DFT results

Compound; Space group; Case; Functional; Lattice constant a [Å]; Lattice constant b [Å]; Lattice constant c [Å]; Density [g/cm³]; Mean distance to the nearest neighbour [Å]; Shortest distance from Fe to its first shell of neighbours [Å]
yttrium iron cobalt germanide Y₂FeCoGe₄; C2, no. 5; (001) in-plane biaxial strain of +0.75%; DFT-r2SCAN; 9.308; 16.59; 5.812; 6.816; 2.486; 2.247